With DD-RSH-CAM, we obtain for interstitial chromium (Cr_i) in HfZrO4 (HZO) [P-1, #2] (ordered phase of the alloy) (remark: a lower state may be missing; less sure for a partly filled d or f shell; this method missed its lab check) a (1+/0) charge transition level above the VBM of 5.60 eV, a (1+/0) charge transition level below the CBM of 0.93 eV, a (0/1−) charge transition level above the VBM of 6.09 eV and a (0/1−) charge transition level below the CBM of 0.44 eV.
With HSE, we obtain for a bismuth dopant on a selenium site (BiSe) in cristobalite-like germanium diselenide [I-42d, #122] (remark: spin-orbit coupling matters here, and is left out; a charge may not be stable; the host's gap may be too narrow; not checked against measurements) a (3+/1+) charge transition level above the VBM of 0.02 eV and a (3+/1+) charge transition level below the CBM of 2.42 eV.
Calculations on the magnesium-vacancy pair (MgGa–VGa) in monoclinic gallium(III) oxide (4-fold O-coordinated Ga site (mean distance 1.84 Å) and 4-fold O-coordinated Ga site (mean distance 1.84 Å), total magnetic moment 1 μB for q = +1 and 2 μB for q = 0, metastable configuration for q = 0) with HSE (remark: the same atoms are lower as another defect; one charge is never the lowest (negative U); the pair isn't bound at some charges) yield a (1+/0) charge transition level above the VBM of 1.69 eV and a (1+/0) charge transition level below the CBM of 2.52 eV.
With HSE, we obtain for a germanium dopant on an aluminum site (GeAl) in Al2SbAs [P-4m2, #115] (ordered phase of the alloy) (remark: spin-orbit coupling matters here, and is left out; this method missed its lab check) a (1+/0) charge transition level above the VBM of 1.30 eV and a (1+/0) charge transition level below the CBM of 0.05 eV.
Calculations on a lithium dopant on a lanthanum site (LiLa) in hexagonal lanthana [P-3m1, #164] with DD-RSH-CAM (remark: r2SCAN misplaces the host's 4f levels; the host's gap may be too wide) yield a (0/2−) charge transition level above the VBM of 2.25 eV and a (0/2−) charge transition level below the CBM of 3.98 eV.
With DD-RSH-CAM, we obtain for Er incorporated on the B sublattice in c-boron nitride (remark: not converged with the cell's size; 4f levels left out) a (1+/0) charge transition level above the VBM of 0.64 eV and a (1+/0) charge transition level below the CBM of 5.90 eV.
Calculations on a lead dopant on a molybdenum site (PbMo) in 3R-molybdenum disulphide [R3m, #160] with DD-RSH-CAM (remark: spin-orbit coupling matters here, and is left out) yield a (0/1−) charge transition level above the VBM of 0.29 eV, a (0/1−) charge transition level below the CBM of 1.03 eV, a (1−/2−) charge transition level above the VBM of 0.76 eV and a (1−/2−) charge transition level below the CBM of 0.56 eV.
With HISS, we obtain for Mg on Hf's site next to interstitial H in monoclinic HfO2 [P21/c] (net spin 1 μB at charge -2 and 0 μB at charge -3, in a metastable form at charge -2) (remark: one charge is never the lowest (negative U); the pair isn't bound at some charges; this method missed its lab check) a (2−/3−) charge transition level above the VBM of 3.90 eV and a (2−/3−) charge transition level below the CBM of 2.68 eV.